DFT results

Q: What does rev-vdW-DF2 give for the reaction MoCp(CO)2(NO)* → Mo(CO)2(NO)* + (Cp)* on Mo(110) (remark: it probably has a faster way to split; DFT didn't follow the whole path)?
A: The Mo-C distance in the transition state (breaking bond) is 2.32 Å, the magnitude of the transition state's imaginary frequency (rigid slab) is 48 cm-1, the net Bader charge on the adsorbate in the transition state is -2.87 e and the zero-point correction to the forward barrier is -0.12 eV.